Simulation summary

compound & symmetry & method & CBM spin splitting (r2SCAN) [meV] & Rashba parameter at the conduction band minimum (r2SCAN) [eV Å] & valley splitting at the valence band maximum (r2SCAN) [meV] \\
\hline
tetragonal MgZnGeSe$_{4}$ & No. 82 & r2SCAN with spin-orbit coupling & 0.000 & 0.05 & 0.000 \\